Formula  Symmetry  Case  Method  Remark  Result
ordered AlP0.5As0.5  No. 115  -  SevenNet-0 (machine-learned potential)  -  second-order elastic constant C44 44.62 GPa; Poisson's ratio (Hill) 0.310; empirically predicted hardness H_V 5.428 GPa; polycrystalline longitudinal elastic wave velocity v_l 6.597 km/s; polycrystalline shear wave velocity 3.461 km/s; Θ_D (elastic) 410.6 K
MoWCd2O8  No. 3  -  TASK  doubtful  reciprocal of the direction-averaged inverse hole effective mass 1.088 m₀
Pb3F5I  No. 36  +1.2% shear strain between [010] and [100]  SevenNet-l3i5 (machine-learned potential)  doubtful: it relaxed to a cell whose proportions differ from the given one's by over 8%  strain energy E_s 0.116 meV/atom; shear stress component 0.136 GPa
In3BiSe2Te4  -  2D form  LDA  doubtful  ionization potential 5.65 eV
BST 50/50  No. 123  +1.2% biaxial strain in the (100) plane  PBEsol  -  atomic volume 12.4 Å^3/atom
MnFe2  P-3m1  -1.5% biaxial strain in the (0001) plane  PET-OMat-S (machine-learned potential)  -  strain energy E_s 1.252 meV/atom; average in-plane stress (tensile positive) -0.682 GPa
MoTi  No. 166  at 3 GPa  SevenNet-0 (machine-learned potential)  doubtful: it relaxed to a cell whose proportions differ from the given one's by over 8%  atomic volume 16.3 Å^3/atom
NbZrSr2O6  No. 123  -  LDA  -  density of states within about 0.2 eV of the Fermi energy 0.218 states/eV per atom